Computed values

| Compound | Space group | System | experimental value | Theory | Remark | Result |
|---|---|---|---|---|---|---|
| L12 TiPd3 | - | under biaxial strain of -1.5% in the (111) plane | - | HISS | - | average Fermi velocity 3.422 10⁵ m/s; energy relative to the unstrained structure 8.700 meV atom⁻¹; ⟨σ_∥⟩ (tension positive) -6.543 GPa |
| Nb8Ni3Ru intermetallic | C2/m, No. 12 | - | - | DFT (PBEsol) | doubtful: the cells may differ in a second way, such as a distortion that only some of them made, so their differences needn't come from the stated change | highest phonon frequency at q = 0 for the cell used in the calculation 259.3 cm⁻¹ |
| Sc4IrPd3 intermetallic | P4/mmm, No. 123 | - | - | HSE03 | doubtful | density of states N(E) averaged over approximately E_F ± 0.2 eV 0.472 states/eV per atom |
| Cd2SnO4 | C2/m | - | - | DFT (PBEsol) | doubtful: two programs disagree under PBEsol | G_VRH 31.84 GPa; polycrystalline Young's modulus (Hill) 84.51 GPa; Poisson's ratio (Hill) 0.327; longitudinal sound velocity v_l (polycrystalline) 4.141 km/s; speed of sound (shear waves, polycrystal) 2.099 km/s; Θ_D (elastic) 295.1 K |
| ordered Hf0.5Zr1.5Ni | P4mm, No. 99 | - | - | r2SCAN meta-GGA | - | D_calc 8.607 g/cm³; mean distance to the closest neighbouring atom 2.773 angstrom; lattice parameter a 3.212 angstrom; lattice constant c 10.65 angstrom; ⟨d⟩ from the Ni site to its 12 NNs 2.925 angstrom |
| sodium silver titanium sulfide NaAg3TiS4 | P-43m, No. 215 | - | - | DFT-LDA | - | calculated lowest direct bandgap 1.809 eV |
| nickel platinum telluride Ni2PtTe6 | R-3, No. 148 | - | - | PET-OMAD-S (machine-learned potential) | - | G_VRH 19.39 GPa; polycrystalline Young's modulus (Hill) 52.55 GPa; highest phonon frequency at q = 0 for the cell used in the calculation 224.0 cm⁻¹; mixing energy relative to PtTe2 and NiTe2 in the P-3m1 structure 7.145 meV atom⁻¹; Poisson's ratio (Hill) 0.355; longitudinal sound velocity v_l (polycrystalline) 3.139 km/s |
| In5AsSb4 | R3m | on the lattice of Ga5AsSb4 | - | DFT-LDA | - | density of states N(E) averaged over approximately E_F ± 0.2 eV 0.030 states/eV per atom |
| half-Heusler ZrCoAs | - | - | - | PET-OMat-S (machine-learned potential) | - | bulk modulus K 134 GPa |
| Ir3Se8 | R-3 | - | - | r2SCAN meta-GGA | - | cell volume per atom 19.8 Å^3/atom |
| hexagonal InGaO3 | P63/mmc, No. 194 | under biaxial strain of +1.6% in the (11-20) plane | unstrained InGaO3 (β-Ga2O3 type, C2/m): band gap = 3.3 eV (approximate) | CAM-B3LYP | - | calculated electronic band gap 6.17 eV |
| ordered Ga0.5Al0.5P | I-42d, No. 122 | - | - | r2SCAN meta-GGA | - | D_calc 3.232 g/cm³; mean distance to the closest neighbouring atom 2.365 angstrom; lattice parameter a 5.462 angstrom; lattice constant c 10.93 angstrom; ⟨d⟩ from the P site to its 4 NNs 2.365 angstrom |
| BaYSe2F | P4/mmm, No. 123 | - | - | rev-vdW-DF2 | - | formation energy -2.62 eV per atom |
| CsRb3H4Se4 | P1 | -1% uniaxial strain along [100] | - | r2SCAN meta-GGA | - | calculated lowest direct bandgap 3.145 eV |
| Sr2RuHgO6 | C2/m | - | - | HSE06 hybrid DFT | - | formation energy -1.52 eV per atom |
| VTiRh6 | P4/mmm | - | - | PET-MAD-S 1.6 (machine-learned potential) | - | elastic stiffness c44 170.0 GPa; Poisson's ratio (Hill) 0.257; longitudinal sound velocity v_l (polycrystalline) 6.072 km/s; speed of sound (shear waves, polycrystal) 3.474 km/s; Θ_D (elastic) 480.5 K |